First-principles data

- reaction Al(iPr-amd)* → Al* + iPr-amd* on Al/Co-terminated CoAl(110), iPr-amd: N,N'-diisopropylacetamidinate: harmonic transition-state theory on rev-vdW-DF2 (remark: this method missed its lab check on barriers; the program warned about an electronic state; DFT didn't follow the whole path) lg(k$_{fwd}$/s⁻¹) at 200 °C -10.2, lg(k$_{fwd}$/s⁻¹) at 300 °C -6.6, lg(k$_{fwd}$/s⁻¹) at 400 °C -4.0, log10 of the reverse rate constant in s⁻¹ at 300 °C, per site at unit coverages 4.1
- amorphous InGaZnO4 of low density (5.24 g/cm³), O atom (bonded to 2 Ga and 2 Zn; 3.57 Å from the defect) at interstitial H (charge +1; as a hydroxyl; nearest metals Zn at 2.7 Å, Zn at 2.7 Å, Zn at 2.7 Å, Zn at 3.5 Å and In at 3.8 Å): HSE06 on r2SCAN geometries (remark: such values missed their lab check; a learned potential made the glass) oxygen-17 quadrupolar coupling C_Q -3.22 MHz
- benzotriazole adsorbed on bare cubic TaN(100), distorted, molecular adsorbate, areal density 0.65 nm⁻²: rev-vdW-DF2 (remark: the same calculation in r2SCAN+rVV10 missed its lab check; the thin slab distorts; the surface is metastable, as it has a lower form) binding energy to the surface (negative if bound) -2.29 eV
- reaction step from WCl$_5$* and AlH$_3$* to AlH$_3$Cl* and WCl$_4$* on the W(110) facet: r2SCAN+rVV10//rev-vdW-DF2 (remark: the same calculation in rev-vdW-DF2 missed its lab check; the barrier may be far too high, as the path may not begin at the reactant's lowest pose; only an estimate, as no saddle converged) activation energy E$_a$ (reference: reactants adsorbed separately) 1.22 eV
- conversion of [TaF(OH)$_4$(H$_2$O)] to [TaF$_2$(OH)$_3$(H$_2$O)] in water with uptake of HF and release of H$_2$O: LC-ωPBE-D3(BJ)/SMD//B3LYP-D4 with no outer waters (remark: not checked against measurements, and ωB97M-V/SMD's mean absolute error on binding constants is 8.1 log units) base-10 logarithm of the equilibrium constant at 25 °C 9.3
- baddeleyite-type hafnium(IV) oxide, $\mathrm{O_{i}}$, charge +1, spin 1/2, about C1 symmetry, nucleus: Hf with 8 O at 2.04 to 2.77 Å, 2.77 Å from the atom with the most spin: HSE net unpaired spin inside the atomic Voronoi polyhedron -0.004 electrons, p contribution to the site's PAW-sphere spin magnetisation 0.001 electrons, atomic d spin population ρ$_d$ (PAW sphere) -0.005 electrons
- gaseous Mo(iPrCp), name: (isopropylcyclopentadienyl)molybdenum: r2SCAN-D4//ωB97X-D3(BJ) relative electronic energy of the doublet (sextet = 0) 0.43 eV, electronic energy gap (quartet minus sextet) 0.26 eV
- H$_2$O adsorbed on the N/Ti-terminated TiN(100) surface: detailed balance with unit sticking on optB88-vdW//rev-vdW-DF2 (remark: the same calculation in rev-vdW-DF2 missed its lab check on binding energies) log10(k$_{des}$/s⁻¹) at 200 °C 9.2, log10(k$_{des}$/s⁻¹) at 300 °C 10.2, log10(k$_{des}$/s⁻¹) at 400 °C 10.8
- gas-phase dissociative electron attachment e⁻ + SiH2(NEt2) → SiH2 + NEt2⁻: ωB97M-V//ωB97X-D3(BJ) (remark: not checked against measurements) 0 K thermochemical threshold energy 2.14 eV
- Pt_i in amorphous Ta$_4$N$_5$, atom relaxed after insertion at the largest voids, unweighted mean over sites: r²SCAN (remark: this method missed its lab check; a learned potential made the glass; other atoms move most in some hops; some hops end in hardly any well; single hops understate the barrier to diffusion) minimum migration energy for one hop 1.72 eV, saddle-point energy of the lowest-barrier hop relative to bulk Pt 1.81 eV
- SiO$_2$(101) (α-cristobalite, 4.9 single silanols/nm²), band of the O-H stretch of OH bonded to Si (2 modes per cell) at the reacting site before the step O-H* + SiMe2(NMe2)2 → O-SiMe2(NMe2)* + HNMe2, simulation cell of 1.6 nm²: GGA-PBEsol (remark: not checked against measurements; rough, from few k-points) integrated IR absorption intensity per cell, summed over both in-plane polarisations 790 km/mol
- gas-phase reaction WCl5 + HOSiH2OSiH2OH → W(OSiH2OSiH2OH)Cl4 + HCl, path: proton relay through the neighboring OH; second reactant: a molecular model of a pair of neighbouring silanols; surface modeled: silica: ωB97M-V//ωB97X-D3(BJ) Eckart tunneling coefficient of the highest-lying transition state at 100 °C 1, Eckart tunneling coefficient of the highest-lying transition state at 200 °C 1, Eckart tunneling coefficient of the highest-lying transition state at 300 °C 1, Eckart tunneling coefficient of the highest-lying transition state at 400 °C 1
- wurtzite aluminium nitride (P6$_3$mc), ($\mathrm{H_{i}}$ + $\mathrm{v_{Al}}$) complex, charge -1, spin 1/2, about Cs symmetry, nucleus: Al with 4 N at 1.87 to 1.93 Å, 1.87 Å from the atom with the most spin, mean of 2 alike: HSE ²⁷Al nuclear quadrupole coupling constant (NQCC) 6.37 MHz, quadrupolar asymmetry parameter η$_Q$ 0.12, net unpaired spin inside the atomic Voronoi polyhedron -0.003 electrons, integrated s spin density inside the atomic PAW sphere -0.003 electrons, p contribution to the site's PAW-sphere spin magnetisation -0.006 electrons, atomic d spin population ρ$_d$ (PAW sphere) 0.003 electrons
- rutile tin(IV) oxide, $\mathrm{Na_{i}}$: HSE06 + a hydrogenic model with r2SCAN's band mass (remark: a lower state may be missing; the host's gap may be too narrow; this method missed its lab check) E(+1/0) - E$_{VBM}$ 2.84 eV, E$_{CBM}$ - E(+1/0) 0.03 eV
- amorphous In$_2$O$_3$, O atom (bonded to 4 In; 2.78 Å from the defect) (the higher in shift of 2 such) at interstitial H (charge -1; as H on metal; nearest metals In at 1.8 Å, In at 2.3 Å, In at 2.5 Å, In at 2.5 Å and In at 3.2 Å): r²SCAN (remark: not checked against measurements; a learned potential made the glass; usually not the lowest form at this charge; without the cell's charged background, about 0.2 eV higher per unit of positive charge; with the core hole its sign may differ) initial-state contribution to the O 1s binding energy shift from the average over O atoms in the defect-free film 0.06 eV, initial-state O 1s core-level shift (CLS) from the same atom's binding energy in the pristine structure -0.08 eV
- the gas-phase ion-pair formation e⁻ + MoO2(OiPr) → MoO(OiPr)⁺ + O⁻ + e⁻: r2SCAN-D4//ωB97X-D3(BJ) (remark: not checked against measurements) 0 K thermochemical threshold energy 12.63 eV
- Σ85 (920)[001] symmetric tilt grain boundary in fcc Al: r2SCAN + Landauer transport (remark: this method missed its lab check) specific resistance (resistance × area) 0.313 fΩ m², electron reflection coefficient R (mean) 31.2 %, Landauer conductance per unit area 0.9955 ×10¹⁵ S/m²
- SiH$_3$N(CH$_3$)$_2$ adsorption on Ni-terminated δ-Ni$_2$Si(100), axes ordered b < a < c: detailed balance with unit sticking on r2SCAN+rVV10//rev-vdW-DF2 (remark: the same calculation in rev-vdW-DF2 missed its lab check on binding energies; some starts fell apart, so it may be short-lived) log10(k$_{des}$/s⁻¹) at 200 °C -7.9, log10(k$_{des}$/s⁻¹) at 300 °C -3.2, log10(k$_{des}$/s⁻¹) at 400 °C 0.0
- gaseous CoCl2(NMe3), name: dichloro(trimethylamine)cobalt: ωB97M-V//ωB97X-D3(BJ) multiplicity of the most stable spin state 4
- six-coordinate site of α-AlF$_3$(01$\bar{1}$2), ligand transfer F* + SiCl4 → Cl* + SiFCl3, which hands Cl to a top Al atom (originally bonded to 6 F; already with 1 Cl in place of as many F), cell area 1.92 nm²: r2SCAN+rVV10 atomic charge of the reacting F atom at the transition state from Bader analysis -0.91 e, atomic charge of the reacting Si atom at the transition state from Bader analysis 3.04 e, atomic charge of the reacting Cl atom at the transition state from Bader analysis -0.73 e
- (110) MgF$_2$ surface, reaction Mg* + 2 F* + CH4(g) → Mg vacancy + MgF(CH3)(g) + HF(g) at a top Mg atom (originally bonded to 5 F), cell area 1.58 nm²: ωB97M-V//r2SCAN+rVV10 (remark: r2SCAN+rVV10 missed its lab check on which materials etch) energy change of the overall reaction per etched atom 7.91 eV
- the aqueous equilibrium [Si(C2O4)(OH)4]²⁻ + C2H2O4 ⇌ [Si(C2O4)2(OH)2]²⁻ + 2 H2O, ligand, in any protonation state: oxalate: ωB97M-V/SMD//B3LYP-D4 with 12 explicit outer waters (remark: not checked against measurements, and ωB97M-V/SMD's mean absolute error on binding constants is 1.8 log units) base-10 logarithm of the equilibrium constant at 25 °C 12.0, standard Gibbs free energy of reaction at 25 °C -68.5 kJ mol⁻¹
- the gas-phase abstraction RuCl4 + SiH3 → RuCl3 + SiH3Cl: r2SCAN-D4//ωB97X-D3(BJ) (remark: the same calculation in ωB97M-V missed its lab check on activation energies; the saddle lies below the separated products; a ground state's spin is unsure) enthalpy of activation at 298 K relative to the separated reactants on the quartet path -208.0 kJ mol⁻¹
- gaseous SbH2(vinyl)⁻, doublet, anion of: dihydrido(vinyl)antimony: ωB97X-D3(BJ) (remark: the ion is at best metastable) shortest distance from the central antimony atom to a ligand hydrogen atom 1.843 Å, center-to-ligand d$_{max}$(Sb–H) 1.853 Å, centre-to-ligand Sb–C distance 2.158 Å, smallest ∠(C–Sb–H) 83 degrees, max. bond angle C-Sb-H 84 degrees, θ(H–Sb–H) 131 degrees